VASP (HSE06, coarse mesh) run on Ga3InAs3Sb at +1.7% strain finished: common logarithm of the Auger coefficient for the direct eeh process = -26.88 cm⁶/s, log₁₀ C_p (direct Auger) = -26.73 cm⁶/s, energy of the lowest X or L valley above the Γ valley = 0.475 eV
golden rule with model ε(q) on k·p from HSE with spin-orbit coupling, exact exchange interpolated by composition run on Ga2AsSb under +0.5% strain finished: common logarithm of the Auger coefficient for the direct eeh process = -30.50 cm⁶/s, log₁₀ C_p (direct Auger) = -28.16 cm⁶/s
golden rule with model ε(q) on k·p from HSE with spin-orbit coupling, exact exchange interpolated by composition run on GaSb under +1.4% strain finished: common logarithm of the Auger coefficient for the direct eeh process = -28.99 cm⁶/s
VASP (HSE06, coarse mesh) run on In4As3P at +0.4% strain finished: common logarithm of the Auger coefficient for the direct eeh process = -28.44 cm⁶/s, log₁₀ C_p (direct Auger) = -27.83 cm⁶/s, energy of the lowest X or L valley above the Γ valley = 1.07 eV
golden rule with model ε(q) on k·p from HSE with spin-orbit coupling, exact exchange interpolated by composition run on Ga3InAs4 under +2% strain finished: common logarithm of the Auger coefficient for the direct eeh process = -29.94 cm⁶/s
golden rule with model ε(q) on k·p from HSE with spin-orbit coupling, exact exchange interpolated by composition run on Ga4AsSb3 under +1.8% strain finished: common logarithm of the Auger coefficient for the direct eeh process = -28.08 cm⁶/s, log₁₀ C_p (direct Auger) = -27.35 cm⁶/s
golden rule with model ε(q) on k·p from HSE with spin-orbit coupling, exact exchange interpolated by composition run on In2AsP structure finished: common logarithm of the Auger coefficient for the direct eeh process = -29.85 cm⁶/s
VASP (HSE06, coarse mesh) run on GaIn3Sb4 under −1.5% strain finished: common logarithm of the Auger coefficient for the direct eeh process = -26.58 cm⁶/s, log₁₀ C_p (direct Auger) = -26.25 cm⁶/s, energy of the lowest X or L valley above the Γ valley = 0.201 eV
golden rule with model ε(q) on k·p from HSE with spin-orbit coupling, exact exchange interpolated by composition run on In4As3Sb under −1% strain finished: common logarithm of the Auger coefficient for the direct eeh process = -25.31 cm⁶/s
golden rule with model ε(q) on k·p from HSE with spin-orbit coupling, exact exchange interpolated by composition run on Ga2In2As3Sb under −2% strain finished: common logarithm of the Auger coefficient for the direct eeh process = -27.27 cm⁶/s, log₁₀ C_p (direct Auger) = -26.64 cm⁶/s
golden rule with model ε(q) on k·p from HSE with spin-orbit coupling, exact exchange interpolated by composition run on Ga2In2AsSb3 under −2% strain finished: common logarithm of the Auger coefficient for the direct eeh process = -26.21 cm⁶/s
VASP (mBJ) run on Ga2PSb under −2% strain finished: common logarithm of the Auger coefficient for the direct eeh process = -29.60 cm⁶/s, log₁₀ C_p (direct Auger) = -29.21 cm⁶/s, energy of the lowest X or L valley above the Γ valley = -0.0142 eV